DFT results

Formula; Space group; System; Functional; Result
Rb4Au7Sn2; No. 166; -; r²SCAN; "ρ_calc 8.22 g/cc; cohesive energy (E_coh) 2.96 eV atom⁻¹; DOS at E_F 0.26 per eV per atom"
Sr3Ge2As4; No. 15; -; r²SCAN+rVV10; "ρ_calc 4.81 g/cc; ΔE vs. competing phases 22 meV per atom; cohesive energy (E_coh) 3.86 eV atom⁻¹"
FeNiAl2Si; No. 156; -; r²SCAN; "ρ_calc 4.99 g/cc; ΔE vs. competing phases 86 meV per atom; cohesive energy (E_coh) 4.61 eV atom⁻¹; DOS at E_F 0.29 per eV per atom"
Cs3RbSi4; No. 9; ISPIN = 1; r²SCAN; computed direct gap E_g^dir 1.74 eV